Computed values

Compound & Space group & Case & Theory & Result \\
\hline
Cr4Ir3Rh & I4/mmm & - & MS-PBEl & density of states within about 0.4 eV of the Fermi level 0.932 states/eV per atom \\
FrRb2Ag3As2 & R-3m & on the lattice of FrRb2Ag3P2 & r2SCAN & mean distance to the nearest neighbour 2.937 Å; mean distance from the As site to its 3 nearest neighbours 2.536 Å \\
Fr2Rb6TeSe3 & Fmm2 & - & r2SCAN & formation energy -1.22 eV per atom \\
ZrRu$_3$C & Pm$\bar{3}$m & - & SOGGA & formation energy -0.37 eV per atom \\
Ti$_2$PtAu & P4/mmm & - & HISS & computed band gap 0.00 eV \\
Ba$_2$SrMn$_2$O$_8$ & R$\bar{3}$m & +1.5% (0001) biaxial strain & r2SCAN & largest spin moment on one atom 1.540 μB; energy relative to the unstrained cell 2.751 meV/atom; mean in-plane stress, positive in tension 1.912 GPa \\
TaPt5 & C2/m & - & r²SCAN+rVV10 & formation energy -0.57 eV per atom \\
LiNiAl$_2$ & Fm$\bar{3}$m & - & PBEsol & computed band gap 0.00 eV \\